HSE06 on r2SCAN geometries gives a Zn atom (bonded to 4 O; 2.54 Å from the defect) at an O vacancy with one H 3.6 Å away (charge -1; as H on metal; the missing O was bonded to 2 In, 1 Ga and 1 Zn; the metals nearest to the vacant site are Zn at 1.8 Å, In at 1.8 Å, Zn at 2.5 Å, In at 2.7 Å and In at 3.5 Å) in amorphous In-Ga-Zn oxide (In:Ga:Zn = 4:1:1) (remark: such values missed their lab check; a learned potential made the glass; it may ionize in a larger cell; metals trap two of the electrons, and in HSE06 such forms are almost never as stable as charge +1) a quadrupole coupling C_Q of ⁶⁷Zn of 43.8 MHz.

HSE06 on r2SCAN geometries predicts that a Zn atom (bonded to 4 O at 1.88 to 2.12 Å) in amorphous Ga-Zn-O with Ga:Zn = 1:1 (defect-free quenched configuration #8) (remark: such values missed their lab check; a learned potential made the glass) has a quadrupole coupling C_Q of ⁶⁷Zn of -27.2 MHz.

HSE06 on r2SCAN geometries predicts that a Zn atom (bonded to 4 O at 1.83 to 2.25 Å) in amorphous In-Ga-Zn oxide (In:Ga:Zn = 2:1:3) (defect-free, quenched sample 7) (remark: such values missed their lab check; a learned potential made the glass) has a quadrupole coupling C_Q of ⁶⁷Zn of -34.1 MHz.

LAK on r2SCAN geometries predicts that a Zn atom (bonded to 4 O and 1 H; to 4 O without the defect; 1.97 Å from the defect) at an O vacancy holding two H (charge 0; as two H on metals; the missing O was bonded to 1 In, 1 Ga and 2 Zn; nearest metals In at 2.1 Å, Zn at 2.1 Å, Zn at 2.1 Å, Ga at 2.5 Å and Zn at 3.4 Å) in amorphous oxide with a metal composition of In:Ga:Zn = 1:1:2 (remark: such values missed their lab check; a learned potential made the glass) has a quadrupole coupling C_Q of ⁶⁷Zn of -7.4 MHz.

LAK on r2SCAN geometries gives a Zn atom (bonded to 4 O; 3.50 Å from the defect) at interstitial H (charge -1; as H on metal; nearest metals Ga at 1.5 Å, Ga at 2.7 Å, Ga at 2.8 Å, Ga at 3.2 Å and Zn at 3.4 Å) in amorphous Ga-Zn-O with Ga:Zn = 5:1 (remark: such values missed their lab check; a learned potential made the glass; usually not the lowest form at this charge; the sign means little, as η is near 1) a quadrupole coupling C_Q of ⁶⁷Zn of -19.9 MHz.

r²SCAN gives a Zn atom (bonded to 5 O at 2.03 to 2.28 Å) in amorphous In-Zn-O with In:Zn = 1:5 (defect-free quenched configuration #5) (remark: such values missed their lab check; a learned potential made the glass) a quadrupole coupling C_Q of ⁶⁷Zn of 17.9 MHz and a field-gradient asymmetry η of 0.39.

HSE06 on r2SCAN geometries predicts that a Zn atom (bonded to 4 O at 1.90 to 1.99 Å) in amorphous oxide with a metal composition of In:Ga:Zn = 5:1:6 (defect-free quenched configuration #6) (remark: such values missed their lab check; a learned potential made the glass) has a quadrupole coupling C_Q of ⁶⁷Zn of 22.5 MHz.

r²SCAN gives a Zn atom (bonded to 4 O; 2.49 Å from the defect) at interstitial H (charge -1; as a hydroxyl; nearest metals Ga at 2.4 Å, Zn at 2.5 Å, Ga at 2.7 Å, Zn at 2.8 Å and Ga at 2.9 Å) in amorphous Ga-Zn-O with Ga:Zn = 2:1 (remark: such values missed their lab check; a learned potential made the glass; metals trap two of the electrons; includes a lasting rearrangement of the glass; the sign means little, as η is near 1) a quadrupole coupling C_Q of ⁶⁷Zn of -31.6 MHz and a field-gradient asymmetry η of 0.98.

HSE06 on r2SCAN geometries predicts that a Zn atom (bonded to 4 O; 3.14 Å from the defect) at an O vacancy (charge +2; the missing O was bonded to 2 In and 2 Zn; nearest metals Zn at 1.9 Å, In at 1.9 Å, Zn at 2.0 Å, In at 2.5 Å and Zn at 3.0 Å) in amorphous In-Zn-O with In:Zn = 1:2 (remark: such values missed their lab check; a learned potential made the glass) has a quadrupole coupling C_Q of ⁶⁷Zn of 12.6 MHz.

HSE06 on r2SCAN geometries gives a Zn atom (bonded to 4 O at 1.93 to 2.00 Å) in amorphous In-Zn-O with In:Zn = 1:1 (defect-free quenched configuration #6) (remark: such values missed their lab check; a learned potential made the glass) a quadrupole coupling C_Q of ⁶⁷Zn of 21.1 MHz.

HSE06 on r2SCAN geometries predicts that a Zn atom (bonded to 4 O; 3.61 Å from the defect) at interstitial H (charge -1; as H on metal; nearest metals In at 1.7 Å, In at 1.8 Å, In at 2.7 Å, Zn at 3.4 Å and Zn at 3.6 Å) in amorphous In-Zn-O with In:Zn = 5:1 (remark: such values missed their lab check; a learned potential made the glass; usually not the lowest form at this charge) has a quadrupole coupling C_Q of ⁶⁷Zn of 30.6 MHz.

r²SCAN gives a Zn atom (bonded to 3 O and 1 H; to 4 O without the defect; 1.68 Å from the defect) at an O vacancy holding one H (charge +1; as H on metal; the missing O was bonded to 1 In, 1 Ga and 2 Zn; nearest metals Zn at 1.9 Å, Zn at 2.0 Å, Ga at 2.4 Å, In at 2.4 Å and Zn at 2.9 Å) in amorphous oxide with a metal composition of In:Ga:Zn = 1:3:6 (remark: such values missed their lab check; a learned potential made the glass) a quadrupole coupling C_Q of ⁶⁷Zn of -17.1 MHz and a field-gradient asymmetry η of 0.37.

HSE06 on r2SCAN geometries predicts that a Zn atom (bonded to 4 O at 1.91 to 2.11 Å) in amorphous oxide with a metal composition of In:Ga:Zn = 1:4:1 (defect-free quenched configuration #8) (remark: such values missed their lab check; a learned potential made the glass) has a quadrupole coupling C_Q of ⁶⁷Zn of -24.9 MHz.

r²SCAN predicts that a Zn atom (bonded to 3 O at 1.89 to 1.96 Å) in amorphous oxide with a metal composition of In:Ga:Zn = 3:1:1 (defect-free quenched configuration #8) (remark: such values missed their lab check; a learned potential made the glass) has a quadrupole coupling C_Q of ⁶⁷Zn of 48.8 MHz and a field-gradient asymmetry η of 0.31.

r²SCAN predicts that a Zn atom (bonded to 4 O; 3.91 Å from the defect) at an O vacancy with one H 2.3 Å away (charge -1; as H on metal; the missing O was bonded to 1 Ga and 3 Zn; the metals nearest to the vacant site are Zn at 1.3 Å, Ga at 1.5 Å, Zn at 2.0 Å, Zn at 2.4 Å and Zn at 3.5 Å) in amorphous Ga-Zn oxide (Ga:Zn = 1:5) (remark: such values missed their lab check; a learned potential made the glass; metals trap two of the electrons, and in HSE06 such forms are almost never as stable as charge +1) has a quadrupole coupling C_Q of ⁶⁷Zn of -14.3 MHz and a field-gradient asymmetry η of 0.48.

HSE06 on r2SCAN geometries gives a Zn atom (bonded to 4 O at 1.90 to 2.06 Å) in amorphous Ga-Zn-O with Ga:Zn = 1:2 (defect-free quenched configuration #6) (remark: such values missed their lab check; a learned potential made the glass) a quadrupole coupling C_Q of ⁶⁷Zn of 20.6 MHz.